First-principles data

| compound | method | remark | rate per path of descending the step by exchange (25 °C) [s⁻¹] | rate per path of descending the step by exchange (100 °C) [s⁻¹] | rate per path of descending the step by exchange (250 °C) [s⁻¹] | rate per path of descending the step by exchange (400 °C) [s⁻¹] |
|---|---|---|---|---|---|---|
| Cu/Cu(111), single adatom at an A-type step with alternating Cu and Mg edge atoms | transition-state theory on r2SCAN+rVV10 | this method missed its lab check on barriers; the adatom is metastable, as it's lower once it enters or rearranges the surface; the added element's arrangement is assumed; the prefactor is assumed, and may be tenfold off | 1.6e+07 | 1.7e+08 | 2.5e+09 | 1.1e+10 |